With r²SCAN, we obtain for the tantalum niobium oxide TaNb2O5 [#2] (remark: the magnetic order is undecided) a maximum local magnetic moment of 0.07 μB, a magnetization of 0.02 T and a magnitude of the spin polarization at the Fermi level of 6 %.
Calculations on V3PdSb3 [C2] with r2SCAN+rVV10 yield a ρ of 7.96 g/cm³, an energy relative to the most stable decomposition products of 116 meV atom⁻¹, an atomisation energy per atom of 4.16 eV per atom and a DOS at E_F of 0.45 per eV per atom.
With r²SCAN, we obtain for a (20-3) slab of Al5GaBe2Si2N10 [#4] a surface energy per unit area of 2.04 J m⁻².
Calculations on HfIn3Fe3CoO12 [#186] with r2SCAN+U yield a heat of formation of -2.04 eV per atom.
Calculations on a (210) slab of cobalt selenide CoSe2 [#61] with r²SCAN yield a work function φ of 5.18 eV.
With r²SCAN, we obtain for V4O5 [I4/m] a heat of formation of -2.47 eV per atom.
Calculations on the yttrium scandium oxide YSc3O6 [#11] with r²SCAN yield a B_0 of 182 GPa.
Calculations on the titanium molybdenum boride TiMo3B8 [#6] with r²SCAN yield a calculated electronic band gap of 0.00 eV.
With r2SCAN+rVV10, we obtain for ZrY2GeSe6 [#11] (without spin polarization) a ρ of 5.46 g/cm³ and an atomisation energy per atom of 5.05 eV per atom.
With r²SCAN, we obtain for ScPO4 [I41/a] a heat of formation of -3.06 eV per atom.
Calculations on VPS3 [#58] with r2SCAN+rVV10 yield a B_0 of 65 GPa.
Calculations on intermetallic Nb12WMn3 [#202] (double counting: fixed, bands: r2scan, kelvin: 600) with r2SCAN+DMFT at 600 K with a fixed double counting, paramagnetic yield a band gap of the paramagnetic state from DMFT of 0.0 eV and a largest equal-time local moment ⟨m_z²⟩^(1/2) from dynamical mean-field theory (DMFT) of 2.52 μB.